Within HISS, the (V_O–C_O) defect complex in monoclinic hafnium dioxide (O sites: CN = 4 to Hf, d_avg = 2.20 Å, and CN = 4 to Hf, d_avg = 2.20 Å, M = 1 μB (q = -1), 0 μB (q = -2), metastable at q = -1) (remark: the host also self-traps holes; such values missed their lab check) is found to have a spectral width of the emission at T = 0 K (h⁺ capture, initial q = -2) of 0.48 eV.